formula	symmetry	case	functional	remark	result
Ca4AgCuN2	Amm2	(010) surface, 3.5 Å film	DFT-HSE06	doubtful: it includes the strain energy of another functional's geometry	surface formation energy 0.83 J/m2
Au3Ag8 (1 0 0) surface	C2/m	8.7 Å thin film	EAM (force field)	-	surface formation energy 1.06 J/m2
CoNi2Ga6	P-3m1	Li substituting for Ni (Li_Ni), substituted fraction x = 1/8	DFT-HSE06	doubtful: it includes the strain energy of another functional's geometry	ΔE_sub 1.15 eV
V3Fe	Pm-3n	Mn substituting for Fe (Mn_Fe), substituted fraction x = 1/8	DFT-HSE06	-	density of states N(E) averaged over approximately EF ± 0.4 eV 0.569 states/eV per atom